Q: What does LDA give for wurtzite AlN with Sr on 25% of the cation sites and Ge on 25% of the cation sites (stress-free, one quasi-random Al24Sr12Ge12N48 cell)?
A: The longitudinal sound speed along c at open circuit is 7.51 km/s.

Q: What does PBEsol give for wurtzite-structure ZnO containing 16.7 at.% sodium and 16.7 at.% yttrium relative to total cations (fully relaxed Zn32Na8Y8O48 supercell, one special quasi-random structure) (remark: not checked against measurements)?
A: The longitudinal sound speed along c at open circuit is 5.37 km/s.